First-principles data

[PET-OMAD-S (machine-learned potential)] Nb3Cu2Al4 [C2/m]: softest optical mode frequency at q = 0 (negative if unstable) = 46.23 cm⁻¹
[CHGNet 0.3.0 (machine-learned potential)] Ba3ScAl2O9 [P-3m1]: softest optical mode frequency at q = 0 (negative if unstable) = -136.2 cm⁻¹